Computed values

PBEsol run on Cu4ZrMg3 in Im-3m finished: incompressibility = 89 GPa
rVV10 run on AlCrS3 in Cmc21 finished: maximum spin magnetic moment on a single atom = 2.797 μB